DFT results

r2SCAN meta-GGA run on BiIF2 (P3m1, No. 156) finished: calculated density = 6.52 g/cm3, ΔE vs. competing phases = 131 meV/atom, cohesive energy (E_coh) = 3.11 eV/atom
r2SCAN+U run on Li9Mo13O24 (C2/m) finished: bulk modulus B0 = 100 GPa
r2SCAN meta-GGA run on LiMg3V3O7 (R3, No. 146) finished: Wulff shape flatness = 1, particle elongation (Gibbs–Wulff construction) = 1.01
r2SCAN meta-GGA run on ScCoP (Pnma, No. 62) finished: mean atomic volume = 13.7 Å^3/atom